Computed values

CoSi<sub>2</sub> [#225], fluorite lattice, pulled along [221], free to deform laterally and in shear | RPBE (remark: the structure may change to another form before the highest stress) | σ<sub>true</sub> at 8.1% tensile strain: 10.8 GPa | σ<sub>true</sub> at 8.8% tensile strain: 11.0 GPa | σ<sub>true</sub> at 9.4% tensile strain: 11.1 GPa | σ<sub>true</sub> at 10% tensile strain: 11.4 GPa | σ<sub>true</sub> at 12.5% tensile strain: 15.5 GPa | σ<sub>true</sub> at 15% tensile strain: 19.3 GPa
cobalt incorporated on the nickel sublattice at the Σ5 (310) symmetric tilt grain boundary about [001] in CsCl-type NiAl, number of solute atoms per unit GB area = 1.29 nm⁻² | LDA + Landauer transport (remark: the same calculation in r2SCAN missed its lab check on pure metals' clean boundaries; the solute hardly binds there; the solute's site lies off the boundary plane; what a magnetic solute adds depends strongly on the functional; the functionals differ on the solute's moment; may not be converged; its magnetic state is unsure) | segregation-induced change in GB specific resistance: 0.053 fΩ m² | RA product: 0.602 fΩ m² | mean electron reflectivity: 37.8 % | area-normalised Landauer conductance, G/A: 0.6276 ×10¹⁵ S/m²
extra gallium atom in a borosilicate glass with four B to 15 Si atoms, charge state q = +1, lowest-energy site per supercell, averaged over supercells | DFT (r2SCAN) (remark: the glass is a bond-switching model) | atoms-in-molecules (AIM) charge on Ga: 0.88 e | net spin magnetization: 0 Bohr magnetons
single molybdenum adatom on the clean tantalum-terminated (0001) surface of θ-TaN | transition-state theory on r²SCAN+rVV10 with rev-vdW-DF2's prefactor (remark: this method missed its lab check on barriers; the program warned about an electronic state; the slab's magnetism may be an artefact) | single-path hopping rate in the most favorable direction at 25 °C: 1.6e+07 s⁻¹ | single-path hopping rate in the most favorable direction at 100 °C: 1.7e+08 s⁻¹ | single-path hopping rate in the most favorable direction at 250 °C: 2.6e+09 s⁻¹ | single-path hopping rate in the most favorable direction at 400 °C: 1.2e+10 s⁻¹
chd adsorbed on Si-terminated TiSi(210) (axes b < c < a), chd: 1,3-cyclohexadiene | r²SCAN+rVV10//rev-vdW-DF2 (remark: the same calculation in rev-vdW-DF2 missed its lab check) | surface binding energy of the adsorbate, E<sub>b</sub> (negative if bound): -1.26 eV | energy of formation from CH<sub>4</sub>(g) and H<sub>2</sub>(g): 6.14 eV
gas-phase reaction Ir(iPr-amd)3 → Ir(iPr-amd)2 + iPr-amd, iPr-amd: N,N'-diisopropylacetamidinato | r²SCAN-D4//PBE0-D3(BJ) (remark: not checked against measurements) | enthalpy of bond dissociation at 298 K: 278.8 kJ mol⁻¹
pseudomorphic In0.5Ga0.5P on GaAs(001), As atom (bonded to 4 Ga at 2.45 to 2.46 Å; 7.7 Å into the GaAs from the interface) in a stack | HSE06 ΔSCF (remark: atoms' shifts narrowly missed their lab check; one small model of the interface; the alloy is an ordered stand-in) | As 3d chemical shift from the average binding energy in the bulk-like region of the GaAs: 0.00 eV
amorphous Ga-Zn oxide (Ga:Zn = 1:5), Zn atom (bonded to 4 O at 1.87 to 2.04 Å), defect-free, quenched sample 2 | HSE06 on r²SCAN geometries (remark: such values missed their lab check; a learned potential made the glass) | C_Q(⁶⁷Zn): -19.5 MHz
(0001) surface of fluorinated α-Al<sub>2</sub>O<sub>3</sub>, 15.3 F atoms/nm², ligand transfer F* + HBr → Br* + HF, which hands Br to a top Al atom (originally bonded to 3 O and 3 F), 1.37 nm² supercell | RPBE//r²SCAN+rVV10 (remark: not checked against measurements) | initial-state adsorption energy E<sub>ads</sub> (negative values indicate binding): 0.08 eV | reaction energy from the separated reactants to the separated products: 1.62 eV | reaction energy to the adsorbed products, referenced to the separated reactants, excluding desorption: 1.70 eV | product desorption energy: -0.08 eV
Ru_6 cluster on monolayer MoS<sub>2</sub>, adsorbed without reacting with the surface | r²SCAN+rVV10 (remark: this method missed its lab check; its magnetic state differs between methods; the flat form isn't level) | energy of the heaped or upright form less the flat-lying form: -1.88 eV
AlN(0001) with three NH<sub>2</sub> and one NH<sub>3</sub> per four surface Al atoms, reaction N-H* + HfI4 → N-HfI3* + HI, surface cell area 1.00 nm² | rev-vdW-DF2//r²SCAN+rVV10 (remark: r2SCAN+rVV10 missed its lab check on barriers; the polar slab has an unscreened field) | energy barrier with respect to the adsorbed state: 0.44 eV | ΔE<sub>TS</sub> (vs. separated reactants): -0.89 eV
adsorbate-free Si(001)-(2×1) with one Sb atom immediately below the reaction site, reaction GeH4(g) → GeH3* + H* (dissociative adsorption) at the two atoms of one dimer (bare Si and bare Si), 2.36 nm² supercell | r²SCAN+rVV10 | transition-state interatomic distance of the Ge–Si bond made in the reaction: 2.92 angstrom | transition-state interatomic distance of the H–Si bond made in the reaction: 1.59 angstrom | TS bond length of the Ge–H bond that is cleaved: 1.86 angstrom | lower bound on ν<sub>imag</sub> at the transition state: 215 cm⁻¹
InGaZnO<sub>4</sub> quenched into the amorphous state at 270 K ps⁻¹, O atom (bonded to 2 In, 1 Ga and 1 Zn; 3.94 Å from the defect) at interstitial H (charge -1; as a hydroxyl; nearest metals Zn at 2.5 Å, In at 2.7 Å, Ga at 2.9 Å, In at 3.0 Å and In at 3.0 Å) | DFT (r2SCAN) (remark: not checked against measurements; a learned potential made the glass; it may ionize in a larger cell; metals trap two of the electrons, and in HSE06 such forms are almost never as stable as charge +1; without the cell's charged background, about 0.2 eV higher per unit of positive charge; with the core hole its sign may differ) | O 1s BE shift (initial state only) vs. mean O BE of the defect-free film: 0.00 eV | O 1s binding energy shift without final-state effects, relative to the same atom in the absence of the defect: -0.20 eV
amorphous In-Ga-Zn oxide (In:Ga:Zn = 1:4:1), Ga atom (bonded to 4 O; 2.60 Å from the defect) at interstitial H (charge +1; as a hydroxyl; nearest metals Ga at 2.4 Å, Ga at 2.5 Å, Ga at 2.6 Å, Ga at 2.6 Å and In at 2.7 Å) | HSE06 on r²SCAN geometries (remark: such values missed their lab check; a learned potential made the glass) | ⁷¹Ga C_Q: 19.9 MHz
gas-phase dissociative electron attachment e⁻ + CrO2HEt → CrO2Et⁻ (rearranged) + H | ωB97M-V//ωB97X-D3(BJ) (remark: not checked against measurements; unsure, as CCSD(T) disagrees; the double hybrid and the other functionals disagree) | thermodynamic energy threshold E<sub>thr</sub> at 0 K: -0.44 eV
the gas-phase ion-pair formation e⁻ + BMe2(NEt2) → BMe(NEt2)⁺ + CH3⁻ + e⁻ | PBE0-D3(BJ)//ωB97X-D3(BJ) (remark: not checked against measurements) | thermodynamic energy threshold E<sub>thr</sub> at 0 K: 9.75 eV